| Compound | Space group | Functional | Calculated Eg^dir [eV] |
|---|---|---|---|
| 1T-HfS2 | P-3m1 | GW (G₀W₀@PBE) | 2.885 |